Computed values

Crystal	Space group	System	Theory	Remark	Result
diffusion of the Ru vacancy along the coincidence interface of RuAl(110) with Ta-terminated WC-type TaN(0001)	-	6:10 heterointerface supercell, azimuthal angle 24.7°, misfit strain of 1.6% and -0.5% accommodated in TaN	r2SCAN	this method missed its lab check; an idealized interface	energy of the defect at the boundary minus that of the same defect in bulk RuAl -0.23 eV
wurtzite gallium nitride	-	H interstitial (H(i)), charge state +1, free-carrier scattering neglected, directionally averaged	HSE06 (partly with r2SCAN force constants) + T-matrix and Boltzmann transport	the same calculation in r2SCAN missed its lab check on dopants that give free carriers; the defect's scattering is probably a little low; rough, as an atom is too loosely held to be harmonic	critical defect concentration for a 10% drop in κ_L at 300 K 2.9e+18 per cm³; critical defect concentration for a 50% drop in κ_L at 300 K 6e+19 per cm³
H-adatom-decorated Zr_W in isolated 1L 2H-WSe2	-	-	rev-vdW-DF2	the same atoms are lower as another defect; such values missed their lab check	ε(-1/0) − E_v 0.49 eV; E_c − ε(-1/0) 1.11 eV; (0/-1) charge transition level relative to the vacuum level -4.82 eV
aluminum nitride	#186	recoiling N atom, WZ, 4 bonds to Al, 192-atom cell, 0 K, knock-on ≈3° off [0001], 69° from head-on with a bonded atom, impact parameter b = 0.2 Å to Al 3.1 Å ahead	r2SCAN molecular dynamics	not checked against measurements; from the kinematics of one head-on collision with a free atom	minimum hydrogen ion kinetic energy to reach the recoil threshold for any stable defect 283 eV; minimum helium ion kinetic energy to reach the recoil threshold for any stable defect 102 eV; minimum boron ion kinetic energy to reach the recoil threshold for any stable defect 72.0 eV; minimum fluorine ion kinetic energy to reach the recoil threshold for any stable defect 72.5 eV; minimum argon ion kinetic energy to reach the recoil threshold for any stable defect 92.1 eV; minimum arsenic ion kinetic energy to reach the recoil threshold for any stable defect 133 eV
Ir(211) with adsorbed BF3	-	-	RPBE//rev-vdW-DF2	the same calculation in rev-vdW-DF2 missed its lab check	chemisorption or physisorption energy (negative if bound) 0.11 eV; E_f [HF(g)/BH3(g)/H2(g) reference] -3.68 eV
4H-silicon carbide	-	substitutional P impurity at the Si site neighboring the Si vacancy (PSi–VSi), 4H polytype, charge 0, spin 3/2, on the hexagonal site of Si and the quasi-cubic site of Si, about Cs symmetry, nucleus: C with 3 Si at 1.83 to 1.84 Å, with the most spin	r2SCAN on HSE06 geometries	in a test radical the isotropic part was over 25% off the all-electron value	isotropic HFCC for ¹³C 56.4 MHz; dipolar ¹³C hyperfine coupling constant T (A∥ = a_iso + 2T) 20.1 MHz
bare molybdenum(110)	-	reaction MoO2Cl2 → MoO2Cl2* (between the inhibitors) at a full inhibitor layer of C6H6 (bound by C6H6 → C6H5* + ½ H2; 2.6 per nm²), simulation cell cross-section 1.54 nm²	r2SCAN+rVV10	not checked against measurements; the inhibitors move aside, over an unknown barrier	ΔE, separated reactants → adsorbed products -2.18 eV
Al_i in amorphous La2O3	-	q = +3, mean over supercells	RPA on r2SCAN's orbitals	not checked against measurements; a learned potential made the glass; may be too low, as a lower state was found; a lower path may be missing; from 1 of 3 cells	change from r2SCAN in the barrier to migrate 10 Å from the lowest site 0.11 eV
magnesium oxide	#225	coherent twin boundary through the anions on (111), image separation of 29 Å	TASK on r2SCAN geometries	not checked against measurements; a shift away from the gap comes only from the repetition	computed bandgap narrowing 0.385 eV; ΔE_v relative to the perfect crystal 0.388 eV; ΔE_c relative to the perfect crystal (positive = higher in energy) 0.003 eV
wurtzite GaN alloyed with Zn and Hf at 8.33% and 8.33% of the cation sites, respectively	-	(0001) thin film under -2% biaxial strain, one quasirandom Ga40Zn4Hf4N48 supercell	PBEsol	the same calculation in HSE06 missed its lab check	computed E_g (counting any defect levels) 1.59 eV
amorphous Al2O3 with 7.2 OH per nm²	-	I atom (bonded to Ti; accepting an H bond from O; one of 3 alike) of intact adsorbed TiI4, coverage 0.90 per nm²	HSE06 ΔSCF on r2SCAN+rVV10 geometries	not checked against measurements; one small patch, and a learned potential made the glass; the surface is metastable, as it has a lower form; partly dissociated, with a bond stretched by over 18%; a bond of the surface opens	core-level I 3d5/2 binding-energy shift (relative to I bonded to Ti in gaseous titanium tetraiodide) -2.27 eV
outward diffusion of O at the Ru/Si-terminated CsCl-type RuSi(110) surface	-	from the preferred subsurface site in the top 2.15 Å to the preferred adsorption site, at 1.4 O atoms per nm²	BEEF-vdW + harmonic transition-state theory on rescaled rev-vdW-DF2 geometries and vibrations	not checked against measurements	lg(k/s⁻¹) at 200 °C 11.9; lg(k/s⁻¹) at 300 °C 12.1; lg(k/s⁻¹) at 400 °C 12.2
elementary step Mo(NH2)Cl4* → Mo(HCl)(NH)Cl3* on β-Mo2N(001) with Mo/N termination	-	-	harmonic transition-state theory on r2SCAN+rVV10//rev-vdW-DF2	the same calculation in rev-vdW-DF2 missed its lab check on barriers	log10 of the reverse rate coefficient in s⁻¹ at 300 °C 9.9
neutral H loss channel in DEA to gaseous HSCH2CH2SH leaving HSCHCH2SH⁻ as a loosely bound complex	-	parent molecule: 1,2-ethanedithiol	B2GP-PLYP-D3(BJ)//ωB97X-D3(BJ)	not checked against measurements	thermodynamic energy threshold E_thr at 0 K 1.46 eV
SiH3CH3 adsorbed on Si-terminated PtSi(011) (axes b < a < c)	-	-	optB88-vdW//rev-vdW-DF2	the same calculation in rev-vdW-DF2 missed its lab check on binding energies	adsorption free energy in the harmonic approximation at 200 °C and 10 Pa 0.66 eV; adsorption free energy in the harmonic approximation at 300 °C and 10 Pa 0.87 eV; adsorption free energy in the harmonic approximation at 400 °C and 10 Pa 1.07 eV
lutetium-doped HfO2, monoclinic P21/c polymorph, 18.8% cation-site substitution, 4.69% of O sites vacant as compensation	-	zero stress, one Hf26Lu6O61 special quasirandom structure (SQS)	r2SCAN+rVV10	not checked against measurements	computed E_g (counting any defect levels) 4.08 eV